Calculated properties

[ωB97M-V/C-PCM//B3LYP-D4] the aqueous cleavage of the Si-Ge bond of SiH(GeH3)(OH)-GeH3 (a cluster model of SiGe) by OH⁻, 3 further explicit waters, etchant at 1 mol/L, associative path (remark: this method missed its lab check): Gibbs free energy of association of the separated reactants into the reactant complex at 25 °C = -17.4 kJ/mol, Gibbs free energy difference ΔG at 25 °C of transition state 1 (Si-O formation accompanied by H transfer) with respect to the sum of the isolated reactants = 31.9 kJ/mol, ΔG of the first intermediate (adduct) vs. separated reactants at 25 °C = -9.9 kJ/mol, free energy of the second transition state (Si–Ge bond breaking) relative to the isolated reactants at 25 °C = -0.4 kJ/mol, ΔG(IM2) relative to isolated reactants (bond cleaved, new group on central atom, T = 25 °C) = -41.4 kJ/mol, ΔG(TS3, H transfer) vs. separated reactants at 25 °C = -23.6 kJ/mol